Simulation summary

Within r2SCAN+rVV10, rhombohedral C3H18N3Na3O9S3 in No. 148 is found to have a mean Bader basin volume (Na) of 8.6 Å³, a mean Bader basin volume (C) of 7.5 Å³, a mean Bader basin volume (O) of 19.9 Å³, a mean Bader basin volume (N) of 13.9 Å³, a mean Bader basin volume (H) of 2.2 Å³ and a mean Bader basin volume (S) of 31.4 Å³. Within r2SCAN+rVV10, monoclinic BaB2Se4 in No. 9 is found to have a mean Bader charge (Ba) of 1.51 e, a mean Bader charge (B) of 0.91 e and a mean Bader charge (Se) of -0.83 e.